| compound | space group | theory | volume [A^3/atom] |
|---|---|---|---|
| Fe4Al13 | C2/m | DFT (r2SCAN) | 14.1 |